Formula  Symmetry  Case  Functional  Remark  Result  lab value
copper monoiodide  P-3m1  -  HSE06+D3  -  formation energy -0.26 eV per atom  CuI (marshite, F-43m): formation enthalpy -67.8 kJ/mol (298 K)
NaSc2HfO2N2  R-3m  -  r2SCAN+rVV10, from the optical spectrum  -  plasma energy of the free electrons 3.79 eV  -
TaCoGe  F-43m  -  r2SCAN  -  density 11.43 g/cm³; energy above competing phases -202 meV/atom; cohesive energy 5.99 eV/atom  -
Hf3CO4  Cmcm  -  r2SCAN  -  volume 14.1 Å³ per atom  -
Ge2TeI2  R-3m  -  r2SCAN+D4  -  shear modulus 13 GPa; Young's modulus 33 GPa  -
SnGe4Si2  P-1  -  r2SCAN  -  formation energy 0.05 eV per atom  -
YCoWO6  Pna21  -  r2SCAN+rVV10  -  shear modulus 108 GPa; Young's modulus 274 GPa  -
post-perovskite CaPtO3  -  temperature: 300  Boltzmann equation in r2SCAN  -  mean lattice thermal conductivity at 300 K by the Boltzmann equation in r2SCAN 26.59 W/(m K); lattice thermal conductivity in its worst direction at 300 K by the Boltzmann equation in r2SCAN 12.09 W/(m K); ratio of the best direction's lattice thermal conductivity to the worst's at 300 K by the Boltzmann equation in r2SCAN 3.78; mean width of the phonons, as a share of their frequency, at 300 K by the Boltzmann equation in r2SCAN 0.73 %; share of the lattice thermal conductivity that is tunnelling between modes at 300 K by the Boltzmann equation in r2SCAN 0.76 %  -
LiCu2Si  Fm-3m  spin-orbit: if heavy  r2SCAN with the coupling to phonons  -  Sommerfeld coefficient γ in r2SCAN, with any correction for spin-orbit coupling 2.61 mJ/(mol K²)  -
YC7  C2/m  spin-orbit: if heavy  r2SCAN  -  phonon-limited resistivity at 300 K along the best direction in r2SCAN, with any correction for spin-orbit coupling 12.46 μΩ cm; ratio of the highest to the lowest resistivity by direction in r2SCAN, with any correction for spin-orbit coupling 4.83; phonon-limited resistivity at 77 K by Ziman's formula in r2SCAN, with any correction for spin-orbit coupling 2.84 μΩ cm; rise of the phonon-limited resistivity with temperature at 300 K in r2SCAN, with any correction for spin-orbit coupling 0.428 % per K; Drude lifetime of the electrons at 300 K in r2SCAN, with any correction for spin-orbit coupling 13.1 fs; plasma energy in r2SCAN 4.40 eV  -
Ca4HfTi3Si4O20 (110) surface  P-1  -  r2SCAN  perhaps lowered by a distortion  surface energy 1.04 J/m²  -
lithium cobalt dioxide  Fd-3m  -  r2SCAN+U  -  density 5.13 g/cm³  LiCoO2 (R-3m): density 5.1 g/cm³
Pb2SeS  R-3m  temperature: 600, bands: hse06, carriers: holes, doping: 19  r2SCAN's bands fitted to HSE06's (with spin-orbit coupling)  -  band gap of the bands used, in HSE06 with spin-orbit coupling 0.24 eV  -
defect chalcopyrite mercury selenogallate  I-4  -  r2SCAN+rVV10  -  density 6.10 g/cm³; energy above competing phases -28 meV/atom; cohesive energy 3.11 eV/atom  density 6.18 g/cm³ (defect chalcopyrite)
BaSnP2  I-42d  temperature: 600, bands: hse06, carriers: electrons, doping: 19  AMSET without the carriers' screening of phonons (r2SCAN's bands fitted to HSE06's, with spin-orbit coupling)  -  mobility of electrons at 600 K by AMSET 6 cm²/(V s); mobility of electrons at 600 K by AMSET along the second-best axis 8 cm²/(V s); share of polar phonons in the pure crystal's scattering of electrons at 600 K 76 %; rate at which polar phonons scatter electrons in the pure crystal at 600 K 228.8 per ps; mobility with 10¹⁹ electrons per cm³ at 600 K by AMSET 6 cm²/(V s); conductivity with 10¹⁹ electrons per cm³ at 600 K by AMSET 10 S/cm  -
cubic cadmium(II) selenide  F-43m  -  r2SCAN  -  bulk modulus 51 GPa  CdSe (P63mc): bulk modulus 53.2 GPa (ultrasonics)